Compound, Symmetry, System, Theory, Remark, Result
Al₂SiO₅ (amorphous), -, "reaction Al-O + NH3 → Al-NH2 + H-O of one molecule with one Al-O bond, arithmetic mean across 2 typical bonds", r²SCAN on r²SCAN+rVV10 geometries, the same calculation in r2SCAN+rVV10 missed its lab check on reaction energies; a learned potential made the glass; the search is unsure in glasses with a metal; at some sites the attacked bond doesn't fully break, "net reaction energy E_rxn (reference: molecule in vacuum and empty glass matrix, negative values favorable) 2.20 eV"
polar orthorhombic (Pca21) HfO2 with Sn on 6.25% of the cation sites, -, "(111) film at +2% biaxial strain, one quasi-random Hf30Sn2O64 cell, uniform polarization reversal through the tetragonal structure", PBEsol, not checked against measurements; the tetragonal structure is distorted, ferroelectric switching barrier 63.1 meV per formula unit; energy difference between the reversed and initial states at fixed dopant positions 4.8 meV per formula unit; spontaneous polarization P_s (half the switched charge along c) 46.5 μC/cm2
Ga₂O₃ (amorphous), -, "reaction Ga-O + NH3 → Ga-NH2 + H-O of one molecule with one Ga-O bond, single typical site: bond length 1.88 Å, Ga under attack with 4 O neighbors, departing O with 3 Ga neighbors and angles to the bond of 123° and 136°", PBE0-D3(BJ) on r²SCAN+rVV10 geometries, not checked against measurements; a learned potential made the glass; other bonds change too; the search is unsure in glasses with a metal, ΔE(free molecule + empty glass → pre-reaction complex) 0.50 eV
MoSi₂, -, "crystal surface cut parallel to the (3 3 2̄) plane, C11b, vicinal (110) surface, unreconstructed, edge termination with the third lowest PBEsol energy at intermediate chemical potentials midway between the pure elements, Si-poor by 1 atom per period relative to crystal and terraces, least-coordinated atom Mo with 5 nearest neighbours", RPBE on rescaled PBEsol geometries, not checked against measurements, γ_surf (chemical potentials midway between the pure elements' limits) 2.33 J m⁻²
TiSi₂, Cmcm, "solute Ni atoms, Δμ_i ≤ 0 and vacancy E_f ≥ 0 as the only bounds on the rich limits, no limits from other compounds", r²SCAN, this method missed its lab check, "equilibrium activation energy for diffusion by the Ti vacancy mechanism, relative to its most stable site (Ti-rich limit) 10.03 eV; Q (V_Si mechanism, equilibrium, Ti-rich, from the most stable site) 1.65 eV; Q (V_Ti mechanism, equilibrium, Si-rich, from the most stable site) 6.50 eV; equilibrium activation energy for diffusion by the Si vacancy mechanism, relative to its most stable site (Si-rich limit) 2.36 eV"
"hydroxylated monoclinic HfO₂(1̄11) surface with terminal and bridging OH densities of 2.3 and 2.3 nm⁻², respectively", -, "reaction O-H* + O-Ti(OiPr)3* → (O)2Ti(OiPr)2* + iPrOH (later ligand exchange; following O-H* + Ti(OiPr)4 → O-Ti(OiPr)3* + iPrOH; the grafted Ti is bonded to two O of the surface), lateral cell area of 1.31 nm²", ωB97M-V//r²SCAN+rVV10, not checked against measurements, "reaction energy to the separated products 3.03 eV; overall reaction energy to separated products, best site found 2.59 eV; ΔE_rxn (adsorbed products, before desorption) 1.52 eV; desorption energy of the gaseous product 1.51 eV"
V_O + H near the interface of a-ZrO₂ on a-Al₂O₃, -, "in the amorphous ZrO₂, 1.8 Å away from interface 1", r²SCAN, one site in one model; a lower structure may be missing; the passivant doesn't stay bonded at the defect; its depth differs with its charge; not checked against measurements, "E_B, positive when bound, relative to interstitial H 5.8 Å deep in amorphous ZrO₂, E_F = E_VBM of amorphous ZrO₂ -1.05 eV; hydrogen binding energy with respect to interstitial H 5.8 Å into amorphous ZrO₂ (positive = bound), Fermi level in the middle of the amorphous ZrO₂ band gap -1.05 eV"
CCHCHCHC* → CHCHC* + CHC* on the Al/Cu-terminated θ-CuAl₂(101) surface, -, -, r²SCAN+rVV10//rev-vdW-DF2, not checked against measurements, "reaction energy E_rxn, non-interacting separate adsorbates 0.47 eV"
"gallium zinc oxide (amorphous, 5 Ga per 1 Zn)", -, "O atom (bonded to 3 Ga and 1 Zn at 1.96 to 2.06 Å), defect-free, melt-quenched sample 4", LAK on r²SCAN geometries, such values missed their lab check; a learned potential made the glass, ¹⁷O quadrupolar coupling constant C_Q -2.66 MHz
O loss from WO₂Cl₂* to give WOCl₂* and O* on the Si-terminated (112) facet of tetragonal-phase WSi₂ already carrying 7.2 H adatoms per nm², -, lateral cell area: 1.24 nm², optB88-vdW//rev-vdW-DF2, "the same calculation in rev-vdW-DF2 missed its lab check on clean surfaces' barriers; the layer rearranges into a higher form than its reference, and a lower one may exist", "forward barrier E_a,fwd, referenced to the adsorbed reactant 0.88 eV"
one adsorbed silver atom on a dimerized Ge(100)-(2×1) surface whose dimer atoms each carry a single hydrogen atom, -, -, transition-state theory on HSE06//r²SCAN+rVV10 with r²SCAN+rVV10's prefactor, "the same calculation in r2SCAN+rVV10 missed its lab check on barriers; it lies within the top layers, so is no ordinary adatom; it has partly or wholly broken a bond of the surface; the prefactor is assumed, and may be tenfold off", per-path rate constant for hopping in the direction with the second-lowest barrier at 25 °C 280 s⁻¹; per-path rate constant for hopping in the direction with the second-lowest barrier at 100 °C 24000 s⁻¹; per-path rate constant for hopping in the direction with the second-lowest barrier at 250 °C 3.9e+06 s⁻¹; per-path rate constant for hopping in the direction with the second-lowest barrier at 400 °C 6.4e+07 s⁻¹
polar orthorhombic (Pca21) Hf₀.₅Zr₀.₅O₂ with Mg on 6.25% of the cation sites and Ta on 12.5% of the cation sites, -, "0 GPa, one Hf₁₃Zr₁₃Ta₄Mg₂O₆₄ quasirandom supercell, spatially uniform +P to −P switching, cross-plane oxygen motion through Pbcm", r²SCAN, the same calculation in r2SCAN+rVV10 missed its lab check; real films switch at far lower fields, "E_c (intrinsic, max. path slope, forward) 16.6 MV/cm; E_c (intrinsic, max. path slope, backward) 18.3 MV/cm"
quartz (SiO₂), P3₂21, "interstitial copper neighboring a substitutional hafnium impurity at the silicon site, charge 0, spin 1/2, about C1 symmetry, nucleus: O with 2 Si at 1.63 to 1.64 Å and 1 Cu at 2.14 Å, 2.14 Å from the atom with the most spin", r²SCAN on HSE06 geometries, this charge is never the stable one, ¹⁷O quadrupolar coupling constant C_Q -4.93 MHz; atomic spin population (Voronoi partitioning) 0.021 electrons
"GaN (0001) growth surface, 2×2, with N adatoms and H surface coverage", -, "reaction NH2(g) + H* → NH3(g) (abstraction by a radical) at a surface N adatom, lateral cell area of 1.05 nm²", r²SCAN+rVV10, this method missed its lab check on barriers; the products lie above the transition state; the saddle covers only part of the step; the saddle may be that of another motion; the surface has already gained unpaired spins, overall energy barrier including desorption (largest rise from any state to a later one) 1.78 eV
H-decorated V_N near the interface between Al₂O₃ and GaN(0001), -, "4.1 Å deep in GaN, interface 1, Ga-face (0001) GaN/Al₂O₃", r²SCAN, one site in one model; not checked against measurements, "energy gained by moving H from an interstitial site 5.1 Å into GaN to the bound site, E_F at the conduction-band edge of GaN 2.02 eV"
the reaction CHC(O)O* + O* → CC(O)O* + OH* on Ir(100), -, -, rev-vdW-DF2, not checked against measurements, "reaction energy E_rxn, non-interacting separate adsorbates 0.20 eV"
GaAs, F4̄3m, "interstitial O at the core of the 30° Shockley partial dislocation with As core atoms, Burgers vector 1/6⟨112⟩, line along ⟨110⟩, glide plane (111), core structure: glide set, with its core atoms paired along the line, one defect per 16.0 Å of line", r²SCAN, this method missed its lab check in Si, binding energy to the dislocation (positive = attractive) at a Fermi level 0.1 eV above the VBM 0.81 eV; binding energy to the dislocation (positive = attractive) at a Fermi level 0.65 eV above the VBM 1.10 eV
amorphous Al₂O₃ film on amorphous In₃GaZn₂O₈, -, Ga atom (bonded to 4 O at 1.81 to 1.86 Å; 3.4 Å from the defect's centre; 0.2 Å into the amorphous In3GaZn2O8 from the interface) at an O vacancy with added NH (charge +6; 0.6 Å into the amorphous In3GaZn2O8 from the interface) in a stack, HSE06, one small model of the interface; includes a wider rearrangement of the stack; an unsure alignment; atoms move off their sites; the passivant doesn't stay bonded at the defect, ground-state IAO charge of Ga 1.12 e
the gas-phase protolysis Mo(NH2)Cl4 + NH3 → Mo(NH2)2Cl3 + HCl, -, -, PBE0-D3(BJ)//ωB97X-D3(BJ), the same calculation in ωB97M-V missed its lab check on activation energies, "enthalpy of activation at 298 K (doublet pathway, from separated reactants) 20.8 kJ mol⁻¹"
amorphous In-Ga oxide (In:Ga = 2:1), -, "O atom (neighbours In at 2.12 Å (which has 5 O), In at 2.13 Å (5 O), Ga at 2.20 Å (5 O), In at 2.38 Å (6 O); 2.22 Å from the defect) at an O vacancy (charge +2; the missing O was bonded to 4 In; nearest metals In at 2.2 Å, In at 2.3 Å, In at 2.3 Å, In at 2.5 Å and In at 3.6 Å)", HSE06 on r²SCAN geometries, such values missed their lab check; a learned potential made the glass, ¹⁷O quadrupolar coupling constant C_Q -3.07 MHz; EFG asymmetry parameter η 0.48
one N atom on free-standing graphene with a divacancy, -, -, r²SCAN+rVV10, "r2SCAN+rVV10 missed the one such barrier measured; the atom falls into the opening, which then holds it; a hop in from further out wasn't calculated; leaving the opening costs more", E_a for sheet penetration from the landing site 0.00 eV
initially clean TiN(100) surface with H added to a coverage of 2.8 × 10¹⁴ cm⁻², -, "recoil ejection of TiH from the surface, recoil: 8.873 eV to whole TiH, direction: outward normal, Ti-N bonds to surface: 5, depth of group's Ti below highest atom: 1.74 Å, cell: 0.71 nm², temperature: 0 K, one trajectory", r²SCAN molecular dynamics, -, maximum slab-atom displacement d_max as the TiH clears the surface 0.19 Å
wurtzite BeO, P6₃mc, "diffusion of interstitial potassium, path: the lowest for long-range travel within one plane, charge +1", PBEsol, not checked against measurements, "activation barrier for hopping 1.02 eV; migration volume (positive if pressure raises the barrier) 0.3 Å³; biaxial strain sensitivity of the activation energy for migration, (001) plane, tension positive 226 meV/%; lowest (signed) strain coefficient of the migration energy among orientations, under uniaxial tension along [100] 75 meV/%; max. dE_m/dε over orientations (uniaxial stress ∥ [100], tensile ε > 0) 101 meV/%"
aqueous cleavage of the Si-O bond of Si(OH)2-O in the ring Si(OH)2O(SiH2O)3 (a cluster model of SiO2) by HF with HCl, -, "3 extra explicit H2O, [preassociated etchant] = 1 M, associative mechanism", ωB97M-V/SMD//B3LYP-D4, this method missed its lab check, "free energy of activation ΔG_act (25 °C, max. rise from reactants or any prior minimum) 53.7 kJ mol⁻¹; per-bond log10 TST rate (rate in s⁻¹) for 1 M preassociated etchant at T = 25 °C 3.4"
wet-etch step in which HF in water breaks the In-As bond of the InAs cluster model In(OH)₂(H₂O)-AsH₂, -, "4 added explicit waters, c(etchant) = 1 mol/L, via initial addition of the new group to the metal", B3LYP-D4/C-PCM, "this method missed its lab check; the metal has fewer neighbors than in many solids, so may react far more easily than its film; the metal may hold too few waters; ωB97M-V's barriers on metals are below measured ones", ΔG(lower → upper point) at T = 25 °C using the barrier-determining pair from ωB97M-V 106.4 kJ mol⁻¹
Hf, P6₃/mmc, solute Ga atoms, PBEsol on r²SCAN geometries, the same calculation in r2SCAN missed its lab check on differences between solutes, "equilibrium activation enthalpy of vacancy-assisted diffusion, with its most stable site as the zero of energy 3.14 eV"
W, Im-3m, "randomly placed In atoms on W sites, 12.0 per 100 lattice sites", PBEsol, -, d_min(In–In) 2.78 Å; minimum In–W nearest-neighbor distance 2.73 Å; d_min(W–W) 2.54 Å
Si₄₀O₇₀ model of amorphous SiOₓ with x = 1.75, -, "reaction Si-Si + NH3 → Si-NH2 + H-Si of one molecule with one Si-Si bond, reactants, molecule in place by a typical 2.32 Å Si–Si bond, attacked Si bonded to 3 O and 1 Si, the Si that leaves bonded to 2 O and 2 Si at 106°, 106° and 117° to the bond", r²SCAN+rVV10, the glass is a bond-switching model; other bonds change too, r(Si_attacked···Si_leaving) 2.33 Å; separation between the Si under attack and the incoming molecule's N 4.06 Å; separation between the incoming molecule's N and the transferred H 1.03 Å; distance d(Si–H) between the leaving and transferred atoms 3.82 Å
Σ35 (513)[11-2] symmetric tilt grain boundary in fcc Cu, -, "uniaxially strained along the GB normal at 0 K with no lateral relaxation, 40-site bicrystal, minimum width 4.4 Å, GB spacing 12 Å, kinetic-energy cutoff 450 eV, strain from the length of the clean bicrystal", r²SCAN, -, "d(Cu–Cu) of the most-stretched pair at ε = 0% 2.72 Å; max. cavity radius r_max (to nearest nucleus, ε = 0%) 1.8 Å"
reaction CoH(PF3)4(g) + 2 SiH2I2(g) → CoSi2(s) + 4 PF3(g) + 1/2 H2(g) + 4 HI(g), -, -, ωB97M(2) with measured sublimation enthalpies and rev-vdW-DF2's formation energy of the solid, the same calculation in ωB97M-V missed its lab check, ΔH_rxn(298 K) 4.90 eV
anatase TiO2, I41/amd, "F on O's site next to Mg on Ti's site, charge 0, spin 1/2, about C2v symmetry, nucleus: Mg with 5 O at 2.03 to 2.17 Å and 1 F at 2.08 Å, part of the defect, 2.17 Å from the atom with the most spin", DD-PBE0 on HSE06 geometries, this charge is never the stable one; the isotropic part lacks core polarization, ²⁵Mg isotropic hyperfine coupling constant 1.47 MHz; anisotropic ²⁵Mg hyperfine coupling constant b (A∥ = a + 2b) -0.26 MHz
germanium vacancy close to the Ge(001)/SiO₂ interface, -, "7.7 Å on the Ge side of interface 1, site bonded to 4 Ge atoms", HSE06, one site in one model; shallow levels aren't counted, charge state of lowest formation energy with E_F at the germanium valence band edge -1 e; equilibrium charge state at E_F = E_C in Ge -3 e